one-shot HSE06 on r²SCAN+rVV10 orbitals and geometries run on a free-standing (011) film of 5 cation layers cut from antipolar orthorhombic (Pbca) HfO2, indexed on a 10.0 × 5.2 × 5.0 Å cell, bare (remark: not checked against measurements) finished: total energy of the corresponding bulk phase relative to the bulk m-phase (P21/c) = 56.9 meV per cation
HSE06 on r²SCAN+rVV10 geometries run on unsupported (101) nanosheet comprising 3 cationic layers of t-ZrO2 (P42/nmc), planes indexed in a 3.6 Å × 3.6 Å × 5.2 Å cell, no surface passivation, after in-plane cell relaxation, using pre-relaxation areas (remark: not checked against measurements) finished: total energy of the corresponding bulk phase relative to the bulk m-phase (P21/c) = 95.3 meV per cation